RPBE//rev-vdW-DF2 run on COH* → OH* + C* on Pt(111) (remark: not checked against measurements) finished: reaction energy (each species adsorbed separately) = 1.55 eV
DD-PBE0 run on H_i in a-In₂O₃, 180-atom sample no. 1, Fermi level at the conduction band minimum, against ½H2 (remark: a learned potential made the glass; not checked against measurements; includes a lasting rearrangement of the glass) finished: formation energy at the most stable site (charge -1, as a hydroxyl beside two trapped electrons) = 0.22 eV
r2SCAN+rVV10//rev-vdW-DF2 run on cyclo[C(CHCH2)CHCHCHCHCH] adsorbed on Ru(10-15) (remark: the same calculation in rev-vdW-DF2 missed its lab check) finished: adsorption energy (negative if bound) = -4.42 eV, formation energy (against CH4(g) and H2(g)) = 5.70 eV
r2SCAN+rVV10//rev-vdW-DF2 run on dissociation of adsorbed CO into C* and O* on Ir(211) (remark: the same calculation in rev-vdW-DF2 missed its lab check) finished: activation barrier from the adsorbed reactant = 2.10 eV, energy of the transition state relative to the gas-phase reactant = -0.62 eV
PBE0-D3(BJ)//ωB97X-D3(BJ) run on loss of O⁻ from RhO(OH)₂ on gas-phase electron attachment to leave neutral Rh(OH)₂ (remark: not checked against measurements) finished: thermochemical threshold energy at 0 K = 2.40 eV
ωB97M-V/SMD//B3LYP-D4 run on the aqueous cleavage of the Ga-P bond of Ga(OH)2(H2O)-PH2 (a cluster model of GaP) by OH⁻, 2 further explicit waters, etchant at 1 mol/L, an alternative to the lowest path found, hydrolysis (remark: this method missed its lab check; the metal has fewer neighbors than in many solids, so may react far more easily than its film; the metal may hold too few waters; ωB97M-V's barriers on metals are below measured ones) finished: Gibbs energy barrier at 25 °C (largest rise from the reactants or any minimum reached first) = 108.3 kJ/mol
harmonic transition-state theory on r2SCAN+rVV10//rev-vdW-DF2 run on reaction Ti(N(CH3)2)2* + H* → Ti(N(CH3)2)* + HN(CH3)2* on Si-terminated TiSi(210) (axes b < c < a) (remark: the same calculation in rev-vdW-DF2 missed its lab check on barriers; only an estimate, as no saddle converged) finished: log10 of the backward rate constant in s⁻¹ (300 °C, per site at unit coverages) = 7.0
r2SCAN+rVV10 run on Nd-doped m-HfO₂ (P21/c), 12.5 cat% Nd, with 3.12% compensating O vacancies, stress-free, one quasi-random Hf28Nd4O62 cell (remark: not checked against measurements) finished: shortest edge of the pseudocubic cell = 5.162 Å, middle edge of the pseudocubic cell = 5.223 Å, longest edge of the pseudocubic cell = 5.313 Å